K3 O3 Se1 V1 [P21/m, no. 11] by HSE => theoretical band gap 3.9 eV
As1 C2 Ge1 Nb4 [P-6m2, no. 187] by r²SCAN => width of hyperbolic range 0.00 eV, mean interband ε2 from 800 to 2500 nm 35
C13H20N2O5 [C2/c, no. 15] by r²SCAN+rVV10 => volume 8 Å³/atom
inverse spinel CuGa2O4 [Imma, no. 74] by r²SCAN => field gradient Vzz (Cu) -17.5 ×10²¹ V/m², field gradient's asymmetry (Cu) 0.04, quadrupole coupling size (Cu) 92.9 MHz, highest NQR line (Cu) 46.4 MHz
Ba1 Cu2 Ge1 [Pmmn, no. 59] by r²SCAN => electrons per atom (filled shells, Ge 4p) 3.9, band centre from the Fermi level (filled shells, Ge 4p) -2.86 eV
C6H6LiNO4 [P21/c, no. 14] by r²SCAN+rVV10 => hole mass (along a) 2.7 m_e, hole mass (along b) 13 m_e, hole mass (along c) 17 m_e
Al1 Ga1 Ge2 Sr3 [Imm2, no. 44] by r²SCAN => quadrupole coupling size (Al) 3.60 MHz, highest NQR line (Al) 1.02 MHz
Fe2 I8 Tc1 [C2/m, no. 12] by r²SCAN+U+rVV10 => energy above hull 70 meV/atom, density 4.97 g/cm³, formation energy with spin-orbit coupling -0.250 eV/atom
Ga1 Mn1 Se3 [C2/m, no. 12] by r²SCAN+rVV10 => magnetic moment 0.0 μB/atom
In3VF6 [Pnnm] by r²SCAN+U => gap slope with pressure -106 meV/GPa, theoretical gap slope with log volume 2.59 eV, theoretical least direct gap slope with log volume 2.67 eV, log moment slope with log volume 0.01, hydrostatic bulk modulus 24.5 GPa
Ba5 Cd2 O2 Sb4 [C2/m, no. 12] by r²SCAN+rVV10 => formation energy -1.6 eV/atom
Nb2NiPd [P4/mmm] by r²SCAN => resistivity times mean free path along worst axis 8.09 ×10⁻¹⁶ Ω m²